At the optB86b-vdW on r2SCAN geometries level, lithium impurity atoms dissolved in RuSi (Pm3̄m) (rich limits set by the pure elements or spontaneous vacancies, ignoring other compounds) (remark: the same calculation in r2SCAN missed its lab check; this route is in doubt) shows an equilibrium activation energy for diffusion by the Ru vacancy mechanism, relative to its most stable site (Ru-rich limit) of 7.12 eV and an equilibrium activation energy Q for diffusion via Ru vacancies in the Si-rich limit, measured from its lowest-energy site of 5.32 eV.